First-principles data

| Formula | System | Method | Remark | Result |
|---|---|---|---|---|
| Co(CH2CHCH2)(CO)3* → Co(CO)3* + CH2CHCH2* on Co/Si-terminated CoSi(100) with 14.1 Si/nm² preadsorbed | 1.56 nm² cell | r2SCAN+rVV10//rev-vdW-DF2 | the same calculation in rev-vdW-DF2 missed its lab check on clean surfaces' barriers; the surface itself rearranges; the barrier may be far too high, as the path may not begin at the reactant's lowest pose; the energy of spin polarization is rev-vdW-DF2's; DFT didn't follow the whole path; the slab's lower magnetic state isn't used | activation barrier from the adsorbed reactant 1.17 eV |
| amorphous ternary oxide containing gallium and zinc in a mole ratio of 1 to 1 | Zn atom (bonded to 4 O at 1.90 to 2.21 Å), defect-free, quenched sample 5 | HSE06 on r2SCAN geometries | such values missed their lab check; a learned potential made the glass | quadrupole coupling C_Q of ⁶⁷Zn -23.5 MHz |
| pristine titanium (0001) substrate | Si atom (in C5H14NSi; bonded to N and 3 C) of reacted SiMe3(NMe2) (split into C5H14NSi (on Ti) and H (on Ti)), coverage 0.84 per nm² | RPBE ΔSCF on r2SCAN+rVV10 geometries | its lab check passed, but had no case like this; other products may be lower | core-level Si 2p3/2 binding energy (from the Fermi level, calibrated to one measured line) 101.35 eV |
| bare W(110) | reacted TiBr4 (split into Br2Ti (on W) and 2 × Br (on W)), coverage 0.88 per nm² | r2SCAN on r2SCAN+rVV10 geometries | other products may be lower | work function with the adsorbate 4.29 eV |